DFT results

* Ge7S2Se2Te3 [R-3m]: r²SCAN (remark: doubtful: the gap is so narrow that the bands may be inverted) mean electron effective mass 0.14 m_e
* rhombohedral Lu2MoWN6 (lutetium molybdenum tungsten nitride) [R3]: GGA-PBEsol mean electron effective mass 0.53 m_e
* triclinic Sr10N4SeS3 [P1], -3% biaxial strain in the (010) plane, other dimensions held: r2SCAN+D3(BJ) mean electron effective mass 0.34 m_e
* monoclinic CH4As2Te [P21/c]: r2SCAN-L mean electron effective mass 1.00 m_e
* cubic TaYCdSrO6 [F-43m]: PBEsol+U mean electron effective mass 0.80 m_e
* monoclinic C4H4N8 [P21/c], at 1 GPa: r2SCAN+D3(BJ) mean electron effective mass 1.51 m_e
* C4H9N7 [P21/m], at 8 GPa: r2SCAN+rVV10 mean electron effective mass 2.24 m_e
* monoclinic C6H8N2O2 [P21/c], at 2 GPa: rVV10 mean electron effective mass 2.28 m_e
* orthorhombic TaSr2NO3 [Immm], at 2 GPa: BEEF-vdW (remark: doubtful) mean electron effective mass 0.27 m_e
* SrAl2S4 [I422]: r²SCAN mean electron effective mass 0.59 m_e
* trigonal BiSb5Se6Te3 [P3m1]: r2SCAN+D3(BJ) mean electron effective mass 0.12 m_e
* monoclinic C10H4Br2N4S4 [P21/c], at 4 GPa: TASK mean electron effective mass 1.60 m_e